Ru(0001), with a quarter layer of O in hcp hollows (2×2), intact adsorbed acetylacetone (enol), coverage 0.99 per nm²; r2SCAN on r2SCAN+rVV10 geometries; electron work function (EWF) with adsorbate: 3.67 eV